Computed values

the reaction tmeda* → CH3N(CH3)CH2CHN(CH3)CH3* + H* on Ni/Si-terminated NiSi(010) (axes b < a < c), tmeda: tetramethylethylenediamine by rev-vdW-DF2 → carbon-hydrogen distance in the activated complex (bond being broken) 1.74 angstrom, imaginary frequency of the transition state (magnitude, rigid slab) 498 cm⁻¹, q_Bader(ads) at the TS -0.07 e, ZPVE correction to the forward barrier height -0.21 eV